GaIn3N3As (P3m1); DFT (PBEsol); lowest optical-branch frequency at the BZ center (negative for an imaginary mode) 29.05 cm⁻¹
LiNa2CuO2 (I4/mmm); DFT (r2SCAN); lowest optical-branch frequency at the BZ center (negative for an imaginary mode) 161.6 cm⁻¹; relative permittivity ε_r (electronic contribution, averaged over directions) 3.612; isotropically averaged refractive index n(λ → ∞) 1.901; refractive index difference n_e − n_o 0.108